DFT results

monoclinic InGaZnO4 (indium gallium zinc oxide) in P2/m, substitutional tin impurity at the gallium site adjacent to a fluorine interstitial, cation-ordered supercell, global-minimum configuration found per charge state / HSE06 (remark: not checked against measurements) / formation energy change ΔE_form of the defect in charge state 0 for a -1.5% hydrostatic change in cell volume 230 meV / formation energy change ΔE_form of the defect in charge state 0 for a +1.5% hydrostatic change in cell volume -228 meV / change in defect formation energy at -2% biaxial strain in the (001) plane for charge state 0 384 meV / change in defect formation energy at +2% biaxial strain in the (001) plane for charge state 0 -365 meV / ΔE^f (q = 0, σ ∥ [100], ε = -1%) 58 meV / ΔE^f (q = 0, σ ∥ [100], ε = +1%) -56 meV
an O vacancy near the interface of HfO2/SiO2 on Si(001), 2.7 Å into the amorphous HfO2 from interface 2, the first interface of SiO2 with HfO2, at a site bonded to 3 Hf / HSE06 (remark: one site in one model; shallow levels aren't counted; a lower structure may be missing) / equilibrium charge state at EF = E_VBM of Si 2 e / defect charge state with the Fermi level at the Si conduction band edge 0.00 e
single Cu adatom at a close-packed step on Cu(100) with 50% Sb in the edge row, at every other site / r2SCAN+rVV10 (remark: this method missed its lab check on barriers; the adatom is metastable, as it's lower once it enters or rearranges the surface; it may sink or react before it hops; the added element's arrangement is assumed) / terrace hopping barrier, upper terrace 0.612 eV / diffusion barrier for hopping along the lower step edge 0.431 eV / activation energy for hopping down over the step edge, starting at the upper edge 0.923 eV / Ehrlich–Schwöbel barrier via hopping (saddle-point energy at the step minus that on the terrace) 0.626 eV / Eex for descent of the step (from the upper edge) 0.068 eV / EES (exchange), descent saddle relative to terrace saddle -0.229 eV
amorphous oxide with a metal composition of In:Ga:Zn = 1:3:2, O atom (bonded to 1 In, 1 Ga and 1 Zn; 2.56 Å from the defect) at an O vacancy holding one H (charge +1; as H on metal; the missing O was bonded to 1 Ga and 3 Zn; nearest metals Ga at 1.7 Å, Zn at 2.1 Å, Zn at 2.1 Å, Zn at 2.3 Å and Ga at 3.0 Å) / LAK on r2SCAN geometries (remark: such values missed their lab check; a learned potential made the glass) / ¹⁷O quadrupolar coupling constant C_Q 1.77 MHz
gaseous Mo(allyl)3, name: tris(allyl)molybdenum / r2SCAN-D4//ωB97X-D3(BJ) (remark: not checked against measurements; a ground state's spin is unsure) / AIE 6.33 eV
SiFN(CH3)2* → N(CH3)2* + SiF* on Si-terminated TaSi2(10-12) / harmonic transition-state theory on r2SCAN+rVV10//rev-vdW-DF2 (remark: the same calculation in rev-vdW-DF2 missed its lab check on barriers) / log10 of the forward rate constant in s⁻¹ at 200 °C 8.9 / log10 of the forward rate constant in s⁻¹ at 300 °C 9.7 / log10 of the forward rate constant in s⁻¹ at 400 °C 10.2 / 300 °C reverse rate constant per site at unit coverages, log10(k/s⁻¹) 7.7
F_O in amorphous In-Ga-Zn-O (In:Ga:Zn = 2:3:1), O site, defect-free cell: d(O–Ga) = 1.86 Å, d(O–Zn) = 2.05 Å, d(O–In) = 2.10, 2.30 Å / r2SCAN (remark: a learned potential made the glass; not checked against measurements; one site in one model) / transition level (-/+) below Ec -1.26 eV
gaseous CoOI2, name: diiodooxocobalt / PBE0-D3(BJ)//ωB97X-D3(BJ) (remark: a ground state's spin is unsure; an electronic state is unsure) / Eel(quartet) − Eel(sextet) -0.08 eV